Calculated properties

Formula	Symmetry	Method	Mean Bader charge (Mo) [e]	Mean Bader charge (Ga) [e]
monoclinic MoGa₃	C2/m	r²SCAN	0.09	-0.03